{"formula": "HfNbCN", "sg": "P4/mmm", "case": "+1.5% biaxial strain in the (001) plane", "xc": "PBEsol", "average volume per atom [Å³ per atom]": 11.5}